First-principles data

V3Mo5 in P4/mmm, at 16 GPa; optB88-vdW (remark: doubtful: the average over energy may be far from the value at the Fermi level itself, and can even change the other way); average DOS within approximately ±0.2 eV of the Fermi level: 0.543 states/eV per atom
tetragonal K2TeBr4I2 in No. 87; mTASK; theoretical direct band gap: 2.896 eV
monoclinic Ag2CdSiSe3Te in No. 8, -1.5% equibiaxial strain in (100); hybrid DFT (HSE06); longest center-to-vertex distance in the Ag coordination polyhedron: 2.786 angstrom; perpendicular strain ε⊥ along the (100) normal: 1.372 %
orthorhombic intermetallic HfCuIn in No. 71; hybrid DFT (HSE06) (remark: doubtful: it includes the strain energy of another functional's geometry); formation enthalpy: -0.1 eV/atom
tetragonal cesium rubidium strontium phosphide CsRbSr2P2 in No. 99; vdW-DF3-opt1; directionally averaged hole effective mass (harmonic mean): 0.739 m_0
rhombohedral calcium lanthanum titanium oxide CaLa2TiO6 in No. 146; DFT (r2SCAN) (remark: doubtful); elastic stiffness c13: 66.95 GPa; elastic stiffness c33: 216.8 GPa; elastic stiffness c44: 39.45 GPa; Hill-averaged Poisson ratio: 0.322; longitudinal acoustic velocity (polycrystalline average): 5.934 km/s; shear sound speed (polycrystalline): 3.041 km/s
chalcopyrite copper aluminum selenide; DFT (r2SCAN); density: 4.776 g/cm3; mean nearest-neighbour (NN) spacing: 2.407 angstrom; a: 5.595 angstrom; unit-cell parameter c: 11.04 angstrom; avg. distance from Cu to its 4 NNs: 2.422 angstrom; vs expt.: density 4.7 g/cm³ (chalcopyrite), a = 5.617, c = 10.92 Å (chalcopyrite, 298 K)
trigonal hafnium titanium sulfide HfTi2S6 in No. 162; DD-RSH-CAM; theoretical direct band gap: 1.732 eV
CdZn4Te5 in I-4m2; hybrid DFT (HSE06); theoretical direct band gap: 2.023 eV
triclinic AsSBr in No. 2, 4 GPa; DFT (LDA) (remark: without LO-TO splitting); highest phonon wavenumber at q = 0 (without LO–TO splitting): 350 1/cm
monoclinic Ba4P2ClBr in No. 10; DFT (PBEsol); G_VRH: 16.64 GPa; Young's modulus E in the Hill approximation: 42.20 GPa; Hill-averaged Poisson ratio: 0.268; longitudinal acoustic velocity (polycrystalline average): 3.490 km/s; shear sound speed (polycrystalline): 1.964 km/s
monoclinic cesium copper aluminum fluoride CsCuAlF6 in No. 5; DFT (PBEsol); magnetic moment per atom: 0.1 Bohr magnetons per atom
tetragonal In3P2Sb in No. 119, 1 GPa; DFT (PBEsol); lowest zone-center optical phonon frequency (negative if imaginary): 37.88 1/cm; Tr(κL)/3 at 300 K: 11.49 W/m-K; phonon thermal conductivity perpendicular to the c-axis at 300 K: 13.39 W/m-K; orientation-averaged phonon thermal conductivity at 300 K for isotopically pure material: 11.53 W/m-K
monoclinic iron gallium carbide Fe2GaC in No. 12; DFT (r2SCAN) (remark: not the ground state); ⟨d⟩ from the Fe site to its 3 NNs: 1.918 angstrom
monoclinic YInGe2O7 in No. 5; DFT (PBEsol); lowest zone-center optical phonon frequency (negative if imaginary): 77.04 1/cm; direction-averaged optical dielectric constant: 3.768; long-wavelength index of refraction (isotropic average): 1.941
rhombohedral MgZn3S2Se2 in No. 160, uniaxial [0001] strain of -1%; BEEF-vdW; theoretical bandgap: 1.5 eV
monoclinic intermetallic Mg2ZnAl6 in No. 12; PET-MAD-S 1.6 (machine-learned potential); mean atomic volume: 18 Å³/atom
trigonal intermetallic CaScAu2Ga2 in No. 164; DFT (PBEsol); mean atomic volume: 20 Å³/atom
trigonal rubidium iridium telluride RbIrTe2 in No. 164; DFT (r2SCAN); density: 7.456 g/cm3; mean nearest-neighbour (NN) spacing: 2.937 angstrom; a: 4.125 angstrom; unit-cell parameter c: 8.055 angstrom; ⟨d⟩ from the Rb site to its 8 NNs: 3.732 angstrom
tetragonal intermetallic HfIr2Cu in No. 123; DFT (r2SCAN); theoretical bandgap: 0.0 eV
rhombohedral strontium platinum fluoride SrPtF in No. 166; DFT (PBEsol); elastic stiffness c44: 23.49 GPa; Hill-averaged Poisson ratio: 0.334; longitudinal acoustic velocity (polycrystalline average): 3.952 km/s; shear sound speed (polycrystalline): 1.972 km/s; ΘD (elastic): 241.4 K
orthorhombic SiC (carborundum) in No. 44, -0.8% equibiaxial strain in (100); DFT (r2SCAN); lowest zone-center optical phonon frequency (negative if imaginary): 264.6 1/cm; Tr(κL)/3 at 300 K: 239.4 W/m-K; orientation-averaged phonon thermal conductivity at 300 K for isotopically pure material: 261.6 W/m-K; vs expt.: unstrained SiC (α, P63mc): thermal conductivity 490 W/(m K) (300 K)
cubic cadmium lead sulfide Cd3PbS4 in No. 221; hybrid DFT (HSE06); average DOS within approximately ±0.4 eV of the Fermi level: 0.081 states/eV per atom; G_VRH: 33.91 GPa; Young's modulus E in the Hill approximation: 87.64 GPa; highest Γ-point phonon frequency of the simulation cell: 214.9 1/cm; Hill-averaged Poisson ratio: 0.292; longitudinal acoustic velocity (polycrystalline average): 4.253 km/s
ZrSnPt3Se10 in P3m1; r2SCAN+D3(BJ); mean atomic volume: 23 Å³/atom
InBPAs in Pmm2; DFT (LDA); lowest zone-center optical phonon frequency (negative if imaginary): 87.38 1/cm
cubic intermetallic LaCu4In in No. 216, +1% equibiaxial strain in (001); DFT (PBEsol); lowest zone-center optical phonon frequency (negative if imaginary): 100.8 1/cm
monoclinic HgPSeS2 in No. 12, with the lattice vectors of ZnPSeS2; rVV10; theoretical direct band gap: 0.941 eV
L12 TaIr3 in Pm-3m, at 8 GPa; rev-vdW-DF2 (remark: without LO-TO splitting); highest phonon wavenumber at q = 0 (without LO–TO splitting): 187 1/cm
trigonal KScSSe in No. 156; mBEEF; theoretical direct band gap: 2.752 eV
triclinic Pd2P4S5O7 in No. 1; DFT (PBEsol); shear sound speed (polycrystalline): 2.450 km/s; ΘD (elastic): 319.8 K
tetragonal intermetallic AgCu in No. 129; DFT (r2SCAN); elastic stiffness c33: 136.6 GPa; elastic stiffness c44: 58.03 GPa; Hill-averaged Poisson ratio: 0.361; longitudinal acoustic velocity (polycrystalline average): 4.201 km/s; shear sound speed (polycrystalline): 1.960 km/s; ΘD (elastic): 269.9 K
rhombohedral Ti2SiO in No. 160; MACE-MPA-0 (machine-learned potential) (remark: doubtful: it relaxed to a cell whose proportions differ from the given one's by over 8%); elastic stiffness c44: 51.08 GPa; Hill-averaged Poisson ratio: 0.365; longitudinal acoustic velocity (polycrystalline average): 7.321 km/s; shear sound speed (polycrystalline): 3.378 km/s; ΘD (elastic): 490.9 K